We ran r²SCAN with HSE06 band edges on a C(O) center in cristobalite-type boron arsenate (remark: further charges may be stable) and found that its (+4/+2) CTL above the VBM is 1.28 eV, its (+4/+2) CTL below the CBM is 5.58 eV, its (+2/+1) CTL above the VBM is 2.51 eV, its (+2/+1) CTL below the CBM is 4.36 eV, its (+1/0) CTL above the VBM is 2.57 eV and its (+1/0) CTL below the CBM is 4.29 eV. We ran DD-RSH-CAM on a Cd(Te) center in orthorhombic MgCdTe2 (#26) and found that its (+2/+1) CTL above the VBM is 1.61 eV, its (+2/+1) CTL below the CBM is 1.35 eV, its (+1/0) CTL above the VBM is 1.75 eV, its (+1/0) CTL below the CBM is 1.21 eV, its (0/−1) CTL above the VBM is 2.33 eV and its (0/−1) CTL below the CBM is 0.63 eV. We ran DD-RSH-CAM on interstitial N in Hf3O3N2 (Cmcm) (remark: further charges may be stable) and found that its (+3/+1) CTL above the VBM is 1.63 eV, its (+3/+1) CTL below the CBM is 3.79 eV, its (+1/0) CTL above the VBM is 2.12 eV, its (+1/0) CTL below the CBM is 3.30 eV, its (0/−1) CTL above the VBM is 2.58 eV and its (0/−1) CTL below the CBM is 2.83 eV. When a Ge(B) center in rhombohedral CaGe(BO3)2 (#148) is calculated with r²SCAN with HSE06 band edges, the (+1/−1) CTL above the VBM is 4.79 eV and the (+1/−1) CTL below the CBM is 1.91 eV. We ran r2SCAN on an O(i) center in α-alumina (remark: the host may rearrange around O_i(+2)) and found that its (+2/+1) CTL above the VBM is -0.36 eV. When Li on Sr's site in SrCa5S6 (C2/m) is calculated with r²SCAN with HSE06 band edges, the (0/−1) CTL above the VBM is 0.46 eV and the (0/−1) CTL below the CBM is 2.97 eV. When a F(Se) center in tetragonal AgCuCdGeSe4 (#82) is calculated with DD-RSH-CAM, the (+1/0) CTL above the VBM is 1.12 eV and the (+1/0) CTL below the CBM is 0.00 eV. When a Ge(Si) center in monoclinic Ge2SiS4 (#14) is calculated with r²SCAN+rVV10 with HSE06 band edges, the (+1/0) CTL above the VBM is 0.18 eV, the (+1/0) CTL below the CBM is 2.87 eV, the (0/−2) CTL above the VBM is 2.05 eV and the (0/−2) CTL below the CBM is 0.99 eV. We ran HSE06 on a Cl(S) center in tetragonal germanium disulfide (#122) and found that its (+1/0) CTL above the VBM is 2.17 eV, its (+1/0) CTL below the CBM is 1.53 eV, its (0/−1) CTL above the VBM is 2.20 eV and its (0/−1) CTL below the CBM is 1.50 eV. We ran r²SCAN+rVV10 with HSE06 band edges on a V(S) center in monoclinic GeSiS3 (#14) (Wyck. 4e, frac. coords [0.51, 0.74, 0.8]) (remark: further charges may be stable) and found that its (+2/0) CTL above the VBM is 1.05 eV, its (+2/0) CTL below the CBM is 1.85 eV, its (0/−2) CTL above the VBM is 2.19 eV and its (0/−2) CTL below the CBM is 0.71 eV. We ran HSE06 on a Mg(Cu) center in monoclinic CuInSeS (#9) and found that its (+1/0) CTL above the VBM is 1.00 eV and its (+1/0) CTL below the CBM is 0.00 eV. When a vanadium-for-W substitution in monoclinic Sr3W2O9 (#15) is calculated with r²SCAN with HSE06 band edges (remark: further charges may be stable), the (+3/+2) CTL above the VBM is 0.66 eV, the (+3/+2) CTL below the CBM is 3.64 eV, the (+2/+1) CTL above the VBM is 0.96 eV, the (+2/+1) CTL below the CBM is 3.34 eV, the (+1/−1) CTL above the VBM is 1.19 eV and the (+1/−1) CTL below the CBM is 3.10 eV. We ran HSE06 on a V(Sb) center in orthorhombic Mg2GaSbN4 (#31) and found that its (+3/+2) CTL above the VBM is 1.32 eV, its (+3/+2) CTL below the CBM is 1.32 eV, its (+2/+1) CTL above the VBM is 1.51 eV, its (+2/+1) CTL below the CBM is 1.13 eV, its (+1/0) CTL above the VBM is 2.20 eV and its (+1/0) CTL below the CBM is 0.44 eV. We ran DD-RSH-CAM on interstitial Cl in TaI2Cl3 (P-1) and found that its (+1/0) CTL above the VBM is 2.10 eV, its (+1/0) CTL below the CBM is 1.24 eV, its (0/−1) CTL above the VBM is 2.17 eV and its (0/−1) CTL below the CBM is 1.16 eV. We ran HSE06 on an As(Al) center in tetragonal Al2AsP (#115) and found that its (+2/+1) CTL above the VBM is 0.76 eV, its (+2/+1) CTL below the CBM is 1.16 eV, its (+1/0) CTL above the VBM is 1.21 eV and its (+1/0) CTL below the CBM is 0.71 eV. We ran r²SCAN with HSE06 band edges on a Ni(V) center in monoclinic calcium pyrovanadate (#12) and found that its (−1/−2) CTL above the VBM is 2.60 eV, its (−1/−2) CTL below the CBM is 2.17 eV, its (−2/−3) CTL above the VBM is 4.51 eV and its (−2/−3) CTL below the CBM is 0.26 eV. When a Zn(i) center in monoclinic zinc oxysulfate (#11) is calculated with r²SCAN with HSE06 band edges (remark: further charges may be stable), the (+2/0) CTL above the VBM is 3.50 eV and the (+2/0) CTL below the CBM is 2.12 eV. We ran DD-RSH-CAM on a Br(Se) center in tetragonal In2TeSe4 (#87) and found that its (+1/−1) CTL above the VBM is 1.53 eV and its (+1/−1) CTL below the CBM is 0.66 eV. We ran r²SCAN+rVV10 with HSE06 band edges on Al on Mg's site in Mg3HgSe4 (P-43m) and found that its (+1/0) CTL above the VBM is 2.30 eV and its (+1/0) CTL below the CBM is 0.03 eV. When a Ca(Ag) center in monoclinic silver metaphosphate (#14) is calculated with HSE06, the (+1/−1) CTL above the VBM is 3.02 eV and the (+1/−1) CTL below the CBM is 0.80 eV. We ran r²SCAN with HSE06 band edges on a H(i) center in monoclinic Ba4Ga2O7 (#14) and found that its (+1/−1) CTL above the VBM is 3.35 eV and its (+1/−1) CTL below the CBM is 1.70 eV. We ran DD-RSH-CAM on a F(S) center in triclinic Ag2CdZn3Ga2S8 (#1) (Wyck. 1a, frac. coords. 0.85 0.82 0.74) and found that its (+1/−1) CTL above the VBM is 2.62 eV and its (+1/−1) CTL below the CBM is 0.67 eV. We ran r²SCAN with HSE06 band edges on a V(Zn) center in monoclinic Zn2WO4 (#15) and found that its (0/−1) CTL above the VBM is 0.95 eV, its (0/−1) CTL below the CBM is 0.92 eV, its (−1/−2) CTL above the VBM is 1.05 eV and its (−1/−2) CTL below the CBM is 0.82 eV. When Li on Zn's site in ZnSnSb2 (I-42d) is calculated with r²SCAN+rVV10 with HSE06 band edges, the (0/−1) CTL above the VBM is 0.02 eV and the (0/−1) CTL below the CBM is 0.56 eV.